Calculations on SrCa3Zn2P4 (space group Amm2) with r²SCAN yield a ρ of 2.849 g/cc, a mean NN distance of 2.478 Å, a unit-cell edge length a of 5.985 Å, a lattice parameter b of 5.987 Å, a unit cell dimension c of 15.05 Å and a mean distance between the P site and its first-shell neighbors of 2.185 Å.

With LDA, we obtain for ZrSi3O8 (space group Cmmm) a ρ of 4.760 g/cc, a mean NN distance of 1.800 Å, a unit-cell edge length a of 5.967 Å, a lattice parameter b of 6.244 Å, a unit cell dimension c of 5.683 Å and an average distance from the Si site to its 6 nearest neighbors of 1.805 Å.

Calculations on BeMgO2 (space group P3m1) with PBE yield a ρ of 2.811 g/cc, a mean NN distance of 1.729 Å, a unit-cell edge length a of 3.031 Å, a unit cell dimension c of 4.851 Å and an average distance from the Mg site to its 4 nearest neighbors of 1.922 Å.

Calculations on InAuO (space group Cmme) with LDA yield a ρ of 9.611 g/cc, a mean NN distance of 2.100 Å, a unit-cell edge length a of 6.101 Å, a lattice parameter b of 8.447 Å, a unit cell dimension c of 4.396 Å and an average distance from the Au site to its 2 nearest neighbors of 2.002 Å.

With PBE, we obtain for Cd2ZnO3 (space group Immm) a ρ of 7.462 g/cc, a mean NN distance of 2.252 Å, a unit-cell edge length a of 3.244 Å, a lattice parameter b of 4.704 Å, a unit cell dimension c of 9.863 Å and an average distance from the Cd site to its 6 nearest neighbors of 2.368 Å.

With PBEsol, we obtain for aluminum trifluoride (space group Pm-3m) (under uniaxial strain of +3% in the [001] direction) a ρ of 2.901 g/cc, a mean NN distance of 1.813 Å, a shortest F nearest-neighbour distance of 1.798 Å, a longest F bond length in the first coordination shell of 1.858 Å and a mean transverse strain ε_trans of -0.319 %. In experiments on unstrained AlF3 (R-3c), the density is 3.197 g/cm³ (293 K).

With LDA, we obtain for Ba2TiSnO6 (space group P4/mmm) a ρ of 6.864 g/cc, a mean NN distance of 2.145 Å, a unit-cell edge length a of 4.026 Å, a unit cell dimension c of 8.017 Å and an average distance from the Ba site to its 12 nearest neighbors of 2.843 Å.

Calculations on CsCl-type TaW with PBE yield a ρ of 17.79 g/cc and a mean NN distance of 2.807 Å.

Calculations on NbTaSi (space group Ima2) with r²SCAN yield a ρ of 10.35 g/cc, a mean NN distance of 2.603 Å, a unit-cell edge length a of 5.072 Å, a lattice parameter b of 6.184 Å, a unit cell dimension c of 6.181 Å and an average distance from the Nb site to its 15 nearest neighbors of 3.024 Å.

With rev-vdW-DF2, we obtain for TaMoSe2Te2 (space group P-6m2) a ρ of 8.101 g/cc, a mean NN distance of 2.669 Å, a unit-cell edge length a of 3.484 Å, a unit cell dimension c of 13.45 Å and an average distance from the Ta site to its 6 nearest neighbors of 2.615 Å.

With PBEsol, we obtain for zinc metasilicate ilmenite a ρ of 5.189 g/cc, a mean NN distance of 1.823 Å, a unit-cell edge length a of 4.775 Å, a unit cell dimension c of 13.76 Å and an average distance from the Zn site to its 6 nearest neighbors of 2.135 Å. Experiment gives it a density of 5.253 g/cm³ (ilmenite, X-ray density, powder X-ray diffraction) and a = 4.746, c = 13.757 Å (ilmenite).

Calculations on tungsten dioxide (space group P21/c) with r²SCAN yield a ρ of 11.91 g/cc, a mean NN distance of 2.033 Å, a unit-cell edge length a of 4.811 Å, a lattice parameter b of 4.533 Å, a unit cell dimension c of 5.730 Å and a conventional-cell β of 105.6 deg. Experiment gives WO2 (P21/c) a density of 10.82 g/cm³ (MoO2 type, monoclinic, X-ray) and a = 4.86, c = 2.77 Å (distorted rutile, rutile-type subcell of distorted structure, on the paper's own axes).

Calculations on Sr2HfTiO6 (space group P4/mmm) (P4/mmm-ordered, unlike-pair fraction 67%) with PBEsol yield a ρ of 6.463 g/cc and a mean NN distance of 2.137 Å.

Calculations on bcc hafnium with PBEsol yield a ρ of 13.85 g/cc, a mean NN distance of 3.029 Å, a unit-cell edge length a of 3.498 Å and an average distance from the Hf site to its 8 nearest neighbors of 3.029 Å. In the lab, it shows a density of 12.61 g/cm³ (bcc, 2273 K) and a = 3.61 Å (β, bcc, above 1743 C).

Calculations on rutile manganese difluoride with PBEsol yield a ρ of 4.001 g/cc, a mean NN distance of 2.080 Å, a unit-cell edge length a of 4.853 Å, a unit cell dimension c of 3.275 Å and an average distance from the Mn site to its 6 nearest neighbors of 2.109 Å. In experiments on it, the density is 3980 kg/m³ (tetragonal, 298 K) and a = 4.873, c = 3.31 Å (rutile).

Calculations on RuWCN (space group P-6m2) with PBEsol yield a ρ of 12.89 g/cc, a mean NN distance of 2.141 Å, a unit-cell edge length a of 2.874 Å, a unit cell dimension c of 11.20 Å and an average distance from the W site to its 6 nearest neighbors of 2.146 Å.

With PBEsol, we obtain for CuPt-ordered AlGaAs2 (space group R3m) a ρ of 4.486 g/cc, a mean NN distance of 2.455 Å, a unit-cell edge length a of 4.011 Å, a unit cell dimension c of 19.65 Å and an average distance from the Al site to its 4 nearest neighbors of 2.456 Å.

With PBEsol, we obtain for K3W4O12 (space group Im-3m) (under uniaxial strain of +2% in the [001] direction) a ρ of 7.281 g/cc, a mean NN distance of 2.074 Å, a shortest O nearest-neighbour distance of 1.938 Å, a longest O bond length in the first coordination shell of 1.982 Å and a mean transverse strain ε_trans of -0.253 %.

With r²SCAN, we obtain for Ge5SeTe4 (space group I4/mmm) a ρ of 6.144 g/cc, a mean NN distance of 2.900 Å, a unit-cell edge length a of 4.179 Å, a unit cell dimension c of 29.48 Å and an average distance from the Ge site to its 6 nearest neighbors of 2.953 Å.

With PBE, we obtain for LaScAl2O6 (space group P-3m1) a ρ of 4.575 g/cc, a mean NN distance of 1.947 Å, a unit-cell edge length a of 3.481 Å, a unit cell dimension c of 11.54 Å and an average distance from the Sc site to its 6 nearest neighbors of 2.201 Å.

Calculations on La3Sb5O12 (space group I-43m) with PBEsol yield a ρ of 5.903 g/cc, a mean NN distance of 2.050 Å, a unit-cell edge length a of 11.11 Å and an average distance from the La site to its 4 nearest neighbors of 2.362 Å.

Calculations on fcc palladium with r²SCAN (remark: doubtful) yield a ρ of 11.79 g/cc. As measured, it has a density of 12.023 g/cm³ (face-centered cubic, 293 K).

With PBE, we obtain for ThCr2Si2-type BaPd2As2 (space group I4/mmm) a ρ of 7.589 g/cc, a mean NN distance of 2.774 Å, a unit-cell edge length a of 4.535 Å, a unit cell dimension c of 10.64 Å and an average distance from the Pd site to its 4 nearest neighbors of 2.594 Å. As measured, BaPd2As2 (I4/mmm) has a = 4.486, c = 10.315 Å (high-temperature form, ThCr2Si2 type).

Calculations on ScGaAlN3 (space group P3m1) with PBEsol yield a ρ of 5.266 g/cc, a mean NN distance of 2.106 Å, a unit-cell edge length a of 3.023 Å, a unit cell dimension c of 7.320 Å and an average distance from the Ga site to its 6 nearest neighbors of 2.126 Å.